Bi₅S₈ (space group F4̄3m, #216), O dopant on a S site (3-fold site), 1 in 16
functional: HSE
remark: doubtful: the cells may differ in a second way, such as a distortion that only some of them made, so their differences needn't come from the stated change
DOS within ~0.4 eV of EF: 0.091 states/eV per atom

AlPtNb₆ (space group Pm3̄, #200), Zn dopant on an Al site, 1 in 4
functional: GAM
DOS within ~0.4 eV of EF: 1.202 states/eV per atom

PdHfSi (0 0 1) surface (space group Pnma, #62), 11.3 Å film
functional: HSE
work function Φ: 3.93 eV

Zr4C2SbS (space group P-6m2), (11-20) surface, 6.8 Å film
functional: r2SCAN+SOC
remark: doubtful: it includes the strain energy of another functional's geometry
surface energy γ: 1.98 J/m²